Calculated properties

Experiment gives unstrained AlP (zincblende, F-43m) a zone-centre TO phonon of 439.4 cm⁻¹ (single crystal). When zincblende aluminum phosphide in F-43m (+1% uniaxial deformation along [110]) is calculated with DFT (r2SCAN) (remark: without LO-TO splitting), the maximum zone-center phonon frequency (no LO-TO splitting) is 440 cm^-1. When Mg2AgInSe4 in I-42m (+0.75% biaxial strain in the (100) plane) is calculated with hybrid DFT (HSE06) (remark: without LO-TO splitting), the maximum zone-center phonon frequency (no LO-TO splitting) is 276 cm^-1. When GePd₅ in C2/m is calculated with MACE-MPA-0 (machine-learned potential) (remark: without LO-TO splitting), the maximum zone-center phonon frequency (no LO-TO splitting) is 230 cm^-1. When BiO₄Sc in C2/c is calculated with DFT (r2SCAN) (remark: without LO-TO splitting), the maximum zone-center phonon frequency (no LO-TO splitting) is 646 cm^-1.